Simulation summary

V_O near the a-Al2O3/bixbyite-In2O3(001) interface, 2.4 Å into the bixbyite In2O3 from interface 1
functional: hybrid DFT (HSE06)
remark: one site in one model; shallow levels aren't counted
stable charge across the gap of bixbyite In2O3: 2 e